## O_i defect in amorphous In-Ga-Zn oxide, cation ratio In:Ga:Zn = 10:1:1
r²SCAN results
remark: a learned potential made the glass; not checked against measurements; it may sooner change its charge at most sites; a lower hop is often missed
standard deviation over sites of the lowest single-hop barrier (charge -2, the spare oxide ion moves on): 0.31 eV
standard deviation over sites of the lowest single-hop barrier (charge 0, the O-O bond passes to another pair of O): 0.32 eV

## Cl interstitial defect in amorphous InGaZnO₄, cooling rate = 3 K/ps
HSE results
remark: a learned potential made the glass; not checked against measurements; a lower hop is often missed; one hop doesn't show how mobile it is
site-to-site σ of the lowest single-hop barrier, Cl moving in charge state -1: 0.49 eV

## oxygen vacancy (V_O) in amorphous indium scandium oxide with In:Sc = 5:1
r²SCAN results
remark: a learned potential made the glass; not checked against measurements
standard deviation over sites of the lowest single-hop vacancy migration barrier, charge +2: 0.39 eV

## Cl_O defect in a-In-Ga-O (In/Ga = 1/2)
r²SCAN results
remark: a learned potential made the glass; not checked against measurements; a lower hop is often missed; one hop doesn't show how mobile it is
site-to-site σ of the lowest single-hop barrier, Cl moving in charge state +1: 0.75 eV